The (010) surface of TaNb [Cmmm] (13.9 Å film) was studied in PET-OMAD-S (machine-learned potential), where its surface energy per unit area equals 2.3 J/m2.